{"formula": "Si2GeGa", "sg": "#8", "xc": "rMS-RPBEl", "mean atomic volume [A^3/atom]": 19.4}